According to PET-OMat-S+D3(BJ) (machine-learned potential), WS2 [P63/mmc] (+3% shear strain between [11-20] and [0001]) has a total energy per atom referenced to zero strain of 0.649 meV atom⁻¹ and a σ_shear of 0.366 GPa.
According to DFT (PBE), marcasite-type RuSb2 [Pnnm] (-2.4% biaxial strain in the (001) plane) has a total energy per atom referenced to zero strain of 25.71 meV atom⁻¹ and an average of the two in-plane principal stresses (tension taken as positive) of -8.117 GPa.
At the DFT (PBEsol) level, ordered InP0.4Sb0.6 [R3m] ((11-20) in-plane biaxial strain of -2.25%) shows a total energy per atom referenced to zero strain of 9.188 meV atom⁻¹ and an average of the two in-plane principal stresses (tension taken as positive) of -2.137 GPa.
According to PET-OMAD-S (machine-learned potential), ordered W0.25Mo0.75N [C2/m] (under biaxial strain of +1.5% in the (001) plane, other dimensions fixed) has a total energy per atom referenced to zero strain of 11.36 meV atom⁻¹ and an average of the two in-plane principal stresses (tension taken as positive) of 11.93 GPa.
According to MACE-MPA-0 (machine-learned potential), spinel cobalt rhodite ((001) in-plane biaxial strain of -2%) has a total energy per atom referenced to zero strain of 4.932 meV atom⁻¹ and an average of the two in-plane principal stresses (tension taken as positive) of -3.576 GPa.
At the DFT (PBE) level, NaCuO [I4/mmm] (under uniaxial strain of -1.5% in the [100] direction) shows a total energy per atom referenced to zero strain of 0.764 meV atom⁻¹ and a uniaxial normal stress (compression negative) of -0.954 GPa.
At the PET-OMAD-S+D3(BJ) (machine-learned potential) level, HgZnSeTe [R3m] (+2.4% biaxial strain in the (0001) plane, other dimensions held) shows a total energy per atom referenced to zero strain of 11.70 meV atom⁻¹ and an average of the two in-plane principal stresses (tension taken as positive) of 2.680 GPa.
According to DFT (PBE), an isolated sheet of ordered Hf0.5Zr0.5Se2 (biaxially strained in plane by +3%) has a total energy per atom referenced to zero strain of 17.11 meV atom⁻¹ and a mean in-plane stress (σxx + σyy)/2 (negative in compression) of 2.103 N/m.
According to GFN1-xTB (tight binding), ordered In0.5Al0.5P0.5As0.5 [R3m] ((0001) in-plane biaxial strain of +2%) has a total energy per atom referenced to zero strain of 6.584 meV atom⁻¹ and an average of the two in-plane principal stresses (tension taken as positive) of 2.202 GPa.
According to CHGNet 0.3.0 (machine-learned potential), a sheet of GeSb2Se2Te2 (+3.6% biaxial strain in its plane) has a total energy per atom referenced to zero strain of 6.900 meV atom⁻¹ and a mean in-plane stress (σxx + σyy)/2 (negative in compression) of 1.397 N/m.
At the MACE-MPA-0 (machine-learned potential) level, Fe2CoPtNi4 [Pmm2] (under uniaxial strain of +1.5% in the [010] direction) shows a total energy per atom referenced to zero strain of 1.631 meV atom⁻¹ and a uniaxial normal stress (compression negative) of 2.952 GPa.
According to PBE+D3(BJ), H4MgZnO4 [C2/m] (+1.5% uniaxial strain along [010], other dimensions held) has a total energy per atom referenced to zero strain of 0.862 meV atom⁻¹ and a uniaxial normal stress (compression negative) of 2.241 GPa.
At the Tersoff (force field) level, wurtzite GaAs [P63mc] (+1.2% uniaxial strain along [0001]) shows a total energy per atom referenced to zero strain of 1.009 meV atom⁻¹ and a uniaxial normal stress (compression negative) of 1.198 GPa.
According to CHGNet 0.3.0 (machine-learned potential), Fe3Ni2 [C2/m] (under biaxial strain of +2.4% in the (100) plane, other dimensions fixed) (remark: doubtful: this method may have relaxed the cell to another structure than the given one) has a total energy per atom referenced to zero strain of 11.28 meV atom⁻¹ and an average of the two in-plane principal stresses (tension taken as positive) of 6.485 GPa.
According to DFT-LDA, ordered W0.5Mo0.5SSe [P-6m2] (under uniaxial strain of +2% in the [1-100] direction) has a total energy per atom referenced to zero strain of 4.674 meV atom⁻¹ and a uniaxial normal stress (compression negative) of 4.035 GPa.
At the SevenNet-l3i5 (machine-learned potential) level, a sheet of WSeTe (+0.8% biaxial strain in its plane) shows a total energy per atom referenced to zero strain of 1.581 meV atom⁻¹ and a mean in-plane stress (σxx + σyy)/2 (negative in compression) of 0.917 N/m.